First-principles data

the gas-phase dissociative ionization e⁻ + MoEtCl → MoEt + Cl⁺ + 2 e⁻ by ωB97M-V//ωB97X-D3(BJ) (remark: not checked against measurements) → reaction threshold energy from thermochemistry at 0 K 17.48 eV
gas-phase dissociative ionization e⁻ + GaCl(NMe2)2 → GaCl(NMe2)⁺ + NMe2 + 2 e⁻ by ωB97M-V//ωB97X-D3(BJ) (remark: not checked against measurements) → reaction threshold energy from thermochemistry at 0 K 10.31 eV